First-principles data

Formula; Symmetry; Case; Functional; Remark; Substitution energy E_sub [eV]
Au₂Nb₃; I4/mmm, no. 139; substitutional Cu on the Au site, 1 in 10; PBEsol; -; 0.5
Sn₂Hf₃S₂Se₈; P3̄m1, no. 164; substitutional Sb on the Sn site, 1 in 6; rVV10; -; 0.8
chalcopyrite MgGeP₂; -; substitutional In on the Mg site, 1 in 10; r2SCAN; -; 1.8
chalcopyrite AlCuTe₂; -; substitutional Re on the Al site, 1 in 8; GAM; -; 2.9
ordered Mg₀.₂Cd₀.₄Zn₀.₄O; Cm, no. 8; substitutional Hg on the Zn site (site 2 of 2), 1 in 6; LDA; doubtful: it includes the strain energy of another functional's geometry; 2.6
Ru₂SrO₆; P3̄1m, no. 162; substitutional F on the O site, 1 in 18; SevenNet-l3i5+D3(BJ) (machine-learned potential); doubtful: the cells may differ in a second way, such as a distortion that only some of them made, so their differences needn't come from the stated change; -1.3
In₂Pd₄LaMg; R3̄m, no. 166; substitutional Li on the Mg site, 1 in 4; HSE06; -; 0.3
Ca3SiO; Imma; S substituting for Si, 1 in 6; HSE06; -; -0.2
alpha-V₂O₅; -; substitutional Ga on the vanadium site, 1 in 8; OFR2; -; 5.8
GeBi₂Te₄; R3̄m, no. 166; substitutional P on the Te site (3-fold site), 1 in 16; vdW-DF3-opt1; -; 1.1
Cu₃Rh; I4/mmm, no. 139; substitutional Li on the Cu site (site 1 of 2), 1 in 24; PBEsol; -; -0.2
WC-type ZrTe; -; substitutional S on the Te site, 1 in 18; rMS-RPBEl; doubtful: it includes the strain energy of another functional's geometry; -0.6